Simulation summary

Vanadium on the Hf site in monoclinic HfO2 (net magnetization 2 μB (q = -1), 3 μB (q = -2)) was studied in HSE06 + one-dimensional multiphonon theory (remark: other routes probably dominate; such values missed their lab check badly, and real capture can be far faster), where its electron trapping cross-section at 300 K, direct multiphonon mechanism, trap charge -1 before capture equals 1.5e-18 cm², its electron trapping cross-section at 150 K, direct multiphonon mechanism, trap charge -1 before capture equals 4.4e-19 cm², its electron trapping cross-section at 450 K, direct multiphonon mechanism, trap charge -1 before capture equals 2.4e-18 cm², its C_n (300 K, direct multiphonon capture, defect charge q = -1 before capture) equals 1.4e-11 cm³/s and its apparent activation energy for thermally activated electron capture, from σ_n(T) near 300 K, capture at charge -1 equals 0.04 eV.
The point defect B_i in 4H-SiC (net magnetization 1 μB (q = 0), 0 μB (q = -1)) was studied in r²SCAN + one-dimensional multiphonon theory with HSE06 coupling (remark: one charge is never the lowest (negative U); such values missed their lab check badly, and real capture can be far faster), where its electron trapping cross-section at 300 K, direct multiphonon mechanism, trap charge 0 before capture equals 6.8e-15 cm².
Within DD-r²SCAN + one-dimensional multiphonon theory with HSE06 coupling, a N_Si-Vac_Si pair in Si-I (net magnetization 1 μB (q = 0), 0 μB (q = -1)) (remark: the spin is unsure; a lower electronic state was found; such values missed their lab check badly, and real capture can be far faster) is found to have an electron trapping cross-section at 300 K, direct multiphonon mechanism, trap charge 0 before capture of 2.2e-14 cm².
Within r²SCAN + one-dimensional multiphonon theory with HSE06 coupling, Cr on Ga's site in beta-Ga2O3 [C2/m] (on the Ga site with 4 O neighbours at a mean 1.84 Å, net spin 1 μB at charge +2 and 2 μB at charge +1, in a metastable form at charge +1) (remark: the host also self-traps holes; the repulsion is overstated; such values missed their lab check badly, and real capture can be far faster) is found to have a direct non-radiative multiphonon capture cross-section for holes at 300 K, defect initially in charge state +1 of 1.4e-21 cm².
Within HISS + one-dimensional multiphonon theory with HSE06 coupling, the point defect Sb_Si in beta-Si3N4 (spin-polarized, total moment 1 μB at charge state 0 and 0 μB at charge state -1, not the lowest-energy structure but a metastable one at charge state 0) (remark: it has rearranged away from the named sites; one charge is never the lowest (negative U); from an extrapolated curve; other routes probably dominate; near or past the s-wave limit, so it only shows fast capture; such values missed their lab check badly, and real capture can be far faster) is found to have a direct non-radiative multiphonon capture cross-section for holes at 300 K, defect initially in charge state -1 of 2.1e-16 cm².
Within r²SCAN + one-dimensional multiphonon theory with HSE06 coupling, the point defect O_i in InGaZnO4 [P2/m, monoclinic] (cation-ordered structure, total magnetic moment 1 μB for q = -1 and 0 μB for q = -2) (remark: one charge is never the lowest (negative U); from an extrapolated curve; other routes probably dominate; such values missed their lab check badly, and real capture can be far faster) is found to have a direct non-radiative multiphonon capture cross-section for holes at 300 K, defect initially in charge state -2 of 2.2e-15 cm².
Within DD-r²SCAN + one-dimensional multiphonon theory with HSE06 coupling, the point defect Mo_Ga in wurtzite GaN (net magnetization 1 μB (q = +2), 2 μB (q = +1)) (remark: other routes probably dominate; such values missed their lab check badly, and real capture can be far faster) is found to have an electron trapping cross-section at 300 K, direct multiphonon mechanism, trap charge +2 before capture of 5.3e-23 cm².
Within DD-r²SCAN + one-dimensional multiphonon theory with HSE06 coupling, the point defect Re_Zr in monoclinic ZrO2 [P2_1/c, monoclinic] (net magnetization 1 μB (q = -4), 0 μB (q = -5)) (remark: one charge is never the lowest (negative U); the repulsion is overstated; such values missed their lab check badly, and real capture can be far faster) is found to have an electron trapping cross-section at 300 K, direct multiphonon mechanism, trap charge -4 before capture of 4.1e-21 cm².